DFT results

compound, symmetry, theory, B_0 [GPa], expt.
Ge4MgNi3Sr2, "P-4m2, tetragonal", DFT (r2SCAN), 84, -
C2CoY, "Cc, monoclinic", DFT (r2SCAN), 183, -
Al12B4FeMg3O36Si4, "Pm, monoclinic", r²SCAN+U, 154, -
CuSY2, "Cmcm, orthorhombic", DFT (r2SCAN), 85, -
CuIrMg3PdY3, "P-6, hexagonal", DFT (r2SCAN), 76, -
HfInPd, "P-62m, hexagonal", DFT (r2SCAN), 141, -
MgPd4, I4/m, DFT (r2SCAN), 151, -
AsErPd, "Pnma, orthorhombic", DFT (r2SCAN), 120, -
Ti5NbRh6, Immm, DFT (r2SCAN), 212, -
C2TaTi, "R-3m, rhombohedral", DFT (r2SCAN), 298, -
NiPdTe4, "P2/m, monoclinic", r²SCAN+rVV10, 59, -
P2Pd8Sr, "C2/m, monoclinic", DFT (r2SCAN), 140, -
AsCoO4, "I41md, tetragonal", r²SCAN+U, 246, -
Se4VZr, "C2/m, monoclinic", r²SCAN+rVV10, 35, -
GaMoSc, "Imma, orthorhombic", DFT (r2SCAN), 136, -
BaNiPu2S4, "Cmcm, orthorhombic", DFT (r2SCAN), 68, -
Ba2CuGeSi2, "Fmmm, orthorhombic", DFT (r2SCAN), 56, -
CaYAl4, F-43m, DFT (r2SCAN), 73, -
O3PbZr, "R-3, rhombohedral", r²SCAN+rVV10, 51, "O3PbZr (orthorhombic (I), Pbam): bulk modulus = 154 GPa (K0' fixed at 4, Birch-Murnaghan fit, X-ray diffraction)"
Sr2PdSnO6, P21/c, DFT (r2SCAN), 159, -
Pd2Si2Y, "I4/mmm, tetragonal", DFT (r2SCAN), 142, -
Co5FeMn6, "Immm, orthorhombic", DFT (r2SCAN), 171, -
BiGe2La5, "I4/mcm, tetragonal", DFT (r2SCAN), 48, -
AlGa2Ir, "Cmcm, orthorhombic", DFT (r2SCAN), 130, -